{"formula": "gas-phase conversion of Ga(CH3)3 to Ga(CH3)2(OOH) via protonolysis by H2O2 with release of CH4", "xc": "transition-state theory with Eckart tunneling on CCSD(T)//ωB97X-D3(BJ)", "remark": "the same calculation in ωB97M-V missed its lab check on rates; its basis overbinds saddles with such heavy atoms, so the barrier is probably too low", "log10 of the rate constant in cm³ molecule⁻¹ s⁻¹ (100 °C, high-pressure limit)": -18.8, "log10 of the rate constant in cm³ molecule⁻¹ s⁻¹ (200 °C, high-pressure limit)": -17.8, "log10 of the rate constant in cm³ molecule⁻¹ s⁻¹ (300 °C, high-pressure limit)": -17.1, "log10 of the rate constant in cm³ molecule⁻¹ s⁻¹ (400 °C, high-pressure limit)": -16.5}
{"formula": "homogeneous gas-phase silylation step MoOCl3 + Si2H6 → MoO(SiH3)Cl2 + SiH3Cl", "xc": "transition-state theory with Eckart tunneling on CCSD(T)//ωB97X-D3(BJ)", "remark": "not checked against measurements; its basis overbinds saddles with such heavy atoms, so the barrier is probably too low", "log10 of the rate constant in cm³ molecule⁻¹ s⁻¹ (100 °C, high-pressure limit)": -28.5, "log10 of the rate constant in cm³ molecule⁻¹ s⁻¹ (200 °C, high-pressure limit)": -25.7, "log10 of the rate constant in cm³ molecule⁻¹ s⁻¹ (300 °C, high-pressure limit)": -23.9, "log10 of the rate constant in cm³ molecule⁻¹ s⁻¹ (400 °C, high-pressure limit)": -22.5}